DFT results

monoclinic ZrO2 (P21/c), F on O's site next to La on Zr's site, charge +1, spin 1/2, on the O site with 3 Zr at a mean 2.09 Å, about C1 symmetry, nucleus: F with 2 Zr at 2.10 to 2.25 Å and 1 La at 2.32 Å, part of the defect, 3.11 Å from the atom with the most spin / PBEsol on HSE06 geometries (remark: a lower, rearranged state exists; in a test radical the isotropic part was over 25% off the all-electron value) / isotropic ¹⁹F hyperfine coupling constant: 0.09 MHz / anisotropic hf coupling A_aniso of ¹⁹F (A∥ = A_iso + 2A_aniso): 1.01 MHz
theta-Al2O3, Hf-F pair (Hf_Al–F_O), charge -1, spin 1/2, on the O site with 3 Al at a mean 1.83 Å and the Al site with 6 O at a mean 1.93 Å, about C1 symmetry, nucleus: F with 2 Al at 1.88 to 1.93 Å and 1 Hf at 2.20 Å, part of the defect, 2.2 Å from the atom with the most spin / r2SCAN on HSE06 geometries (remark: in a test radical the isotropic part was over 25% off the all-electron value) / isotropic ¹⁹F hyperfine coupling constant: 75.6 MHz / anisotropic hf coupling A_aniso of ¹⁹F (A∥ = A_iso + 2A_aniso): 34.0 MHz
GaN, F-Mn pair (F_i–Mn_Ga), charge +1, spin 1, about Cs symmetry, nucleus: F with 1 Mn at 1.85 Å and 2 Ga at 2.03 Å, part of the defect, 1.85 Å from the atom with the most spin / HSE (remark: may be spin-contaminated; in a test radical the isotropic part was over 25% off the all-electron value) / isotropic ¹⁹F hyperfine coupling constant: 20.3 MHz / anisotropic hf coupling A_aniso of ¹⁹F (A∥ = A_iso + 2A_aniso): -8.35 MHz
HfO2 (Pca21), Al on Hf's site next to F on O's site, charge -1, spin 1/2, on the O site with 3 Hf at a mean 2.10 Å, about C1 symmetry, nucleus: F with 1 Al at 1.94 Å and 2 Hf at 2.40 to 2.47 Å, part of the defect, 2.47 Å from the atom with the most spin / PBEsol on HSE06 geometries (remark: this charge is never the stable one; the electron may be partly the host's own; in a test radical the isotropic part was over 25% off the all-electron value) / isotropic ¹⁹F hyperfine coupling constant: 235 MHz / anisotropic hf coupling A_aniso of ¹⁹F (A∥ = A_iso + 2A_aniso): 23.2 MHz